Q: What does RPBE//r²SCAN+rVV10 give for the reaction O(surface) + 2 HCl(g) → 2 Cl(surface) + H2O(g) on initially bare NiO(100), after replacing 2.9 O per nm² by 2 Cl each (1.38 nm² cell) (remark: not checked against measurements; a rebuilt layer, which a real surface needn't reach)?
A: The mean reaction energy (from zero up to this coverage) is -1.16 eV and the mean reaction energy (from 0.7 per nm² up to this coverage) is -1.24 eV.

Q: What does ωB97X-D3(BJ) give for the ligand-exchange pathway from TaCl₅ + SiH₂Cl₂ to TaHCl₄ + SiHCl₃ in the gas phase?
A: The reaction entropy at 298 K and 1 bar is 9.8 J/(mol K) and the zero-point contribution to the reaction enthalpy is 0.0 kJ/mol.